DFT results

compound  space group  theory  remark  energy of mixing from KZnF3 and RbZnF3 in the Pm-3m structure [meV/atom]
RbKZn2F6  No. 225  PBE+D2  doubtful: it includes the strain energy of another functional's geometry  3.087